- Si(001)-(2×1):H with rebonded SB steps, reaction H* + H* → H2(g) (recombinative desorption) at the two atoms of the upper terrace's last dimer (Si-H and Si-H), 4.73 nm² cell: r²SCAN+rVV10 (remark: not checked against measurements; a bare dimer is flat rather than buckled in some state) reaction energy to the separated products 2.09 eV, reaction energy ΔE before by-product desorption, products adsorbed 2.07 eV, desorption energy of the gaseous product 0.02 eV
- I elimination from adsorbed cyclo[CH(SiI₂)CHCHCHCH] to adsorbed cyclo[CH(SiI)CHCHCHCH] plus adsorbed I on the Si-terminated NiSi₂(111) surface: rev-vdW-DF2 (remark: not checked against measurements) ΔEr (each adsorbed species calculated separately) -0.04 eV
- fluorinated anatase TiO2(101), with 5.2 terminal F and 5.2 bridging F per nm², etch step *TiF2 + *O + HF(g) + H2O(g) → *TiF2-F + *O-H + H2O(g) (HF splitting its H-F bond over TiF2 and O, with H2O as the proton's relay), 1.16 nm² cell: ωB97M-V//r²SCAN+rVV10 (remark: not checked against measurements; the product is barely a minimum) E(adsorbed products) − E(separated reactants) -0.03 eV, product desorption energy 0.63 eV
- a-InGaZnO₄, reaction Ga-O + HF → Ga-F + H-O of one molecule with one Ga-O bond, at one 1.91 Å bond picked for a low transition state, with the attacked Ga bonded to 5 O, and the leaving O to 2 Ga and 1 In at angles of 104° and 105° to the bond: rev-vdW-DF2 on r²SCAN+rVV10 geometries (remark: the same calculation in r2SCAN+rVV10 missed its lab check on reaction energies; a learned potential made the glass; other bonds change too; the search is unsure in glasses with a metal; the molecule falls apart with no barrier) E(product) − E(empty glass) − E(free molecule) -0.92 eV
- a-Si₃N₄ with 4.3 NH₂/nm² and 4.3 NH/nm², reaction N-H* + Hf(NO3)4 → N-Hf(NO3)3* + HNO3 at a full inhibitor layer of acetic acid (bound by AcOH + NH2* → C2H3O2* + NH3; 4.3 per nm²), 1.16 nm² cell: rev-vdW-DF2//r²SCAN+rVV10 (remark: not checked against measurements; its edge-sharing tetrahedra may be unusually reactive; one patch of a glass that a learned potential made; the slab has a lower form) adsorbed-product state energy with respect to the isolated reactants 0.82 eV, overall reaction energy, separated reactants to separated products 0.79 eV
- amorphous Al2O3 with 7.2 OH per nm², reaction O-H* + AlMe2(OiPr) → O-AlMe(OiPr)* + CH4 (AlMe2(OiPr) = isopropoxodimethylaluminium) at a full inhibitor layer of aniline (bound by aniline + OH* → C6H6N* + H2O; 4.5 per nm²), less one molecule per cell,, 1.11 nm² cell: rev-vdW-DF2//r²SCAN+rVV10 (remark: not checked against measurements; one patch of a glass that a learned potential made; other bonds change too; the slab has a lower form) adsorbed-product state energy with respect to the isolated reactants -1.05 eV, overall reaction energy, separated reactants to separated products -2.17 eV
- *BH₂Cl → *BHCl + *H over Ru(0001): r²SCAN+rVV10//rev-vdW-DF2 (remark: not checked against measurements) ΔEr (each adsorbed species calculated separately) 0.00 eV
- the reaction CHCHCHC* → CHCHC* + CH* on Rh(111): optB88-vdW//rev-vdW-DF2 (remark: not checked against measurements) ΔEr (each adsorbed species calculated separately) 0.00 eV
- bare Co(0001), reaction Hf(NMe2)4 → Hf(NMe2)3* + NMe2* (Hf(NMe2)4 = tetrakis(dimethylamido)hafnium) at a full inhibitor layer of aniline (bound by aniline → C6H6N* + ½ H2; 2.0 per nm²), less one molecule per cell,, 1.47 nm² cell: rev-vdW-DF2//r²SCAN+rVV10 (remark: not checked against measurements) adsorbed-product state energy with respect to the isolated reactants -1.60 eV
- SiHN(CH₃)₂* -> SiN(CH₃)₂* + H* on RhSi(011) with the MnP structure, Si-terminated, in the b < a < c setting: optB88-vdW//rev-vdW-DF2 (remark: not checked against measurements) ΔEr (each adsorbed species calculated separately) 0.36 eV
- methylated a-SiO₂ representing SiOCH, with surface densities of 2.8 nm⁻² for Si-CH₃ and 1.4 nm⁻² for OH, reaction C8H18O3P* + H2 → OctPO3H2 + H* at a full inhibitor layer of octylphosphonic acid (bound by OctPO3H2 + OH* → PC8H18O3* + H2O; 0.7 per nm²), 1.45 nm² cell: optB88-vdW//r²SCAN+rVV10 (remark: r2SCAN+rVV10 missed its lab check on layers' densities and losses; one patch of a glass that a learned potential made; the slab may have a lower form) adsorbed-product state energy with respect to the isolated reactants 0.91 eV, overall reaction energy, separated reactants to separated products 1.95 eV, desorption energy of the gaseous by-product 1.04 eV
- the reaction CH3CNCH* → CH3CNC* + H* on Ni-terminated δ-Ni2Si(100) (axes b < a < c): r²SCAN+rVV10//rev-vdW-DF2 (remark: not checked against measurements) ΔEr (each adsorbed species calculated separately) -0.01 eV
- a-HfSiO₄, reaction Hf-O + H2O → Hf-OH + H-O of one molecule with one Hf-O bond, at one 2.07 Å bond picked as typical, with the attacked Hf bonded to 6 O, and the leaving O to 3 Hf at angles of 98° and 138° to the bond: r²SCAN+rVV10 (remark: this method missed its lab check on reaction energies; a learned potential made the glass; other bonds change too; the search is unsure in glasses with a metal; the attacked bond doesn't fully break) E(product) − E(empty glass) − E(free molecule) -0.26 eV
- F atom transfer from adsorbed Al(CH₃)ClF to the Al-terminated Al₃Ti(110) surface, leaving Al(CH₃)Cl*: RPBE//rev-vdW-DF2 (remark: this method puts whole depositions too far uphill) ΔEr (each adsorbed species calculated separately) 0.39 eV
- bare W(110), reaction HfCl4 → HfCl3* + Cl* at a full inhibitor layer of diethyl disulfide (bound by Et2S2 → 2 C2H5S*; 2.7 per nm²), 1.48 nm² cell: optB88-vdW//r²SCAN+rVV10 (remark: not checked against measurements; the inhibitors move aside, over an unknown barrier) adsorbed-product state energy with respect to the isolated reactants -0.44 eV
- the reaction C2* → 2 C* on Co/Si-terminated CoSi2(110): RPBE//rev-vdW-DF2 (remark: not checked against measurements) ΔEr (each adsorbed species calculated separately) 0.55 eV